Within PET-OMAD-S (machine-learned potential), InGaN2 (P3m1) (remark: without LO-TO splitting) is found to have a highest zone-center phonon of 640 cm⁻¹.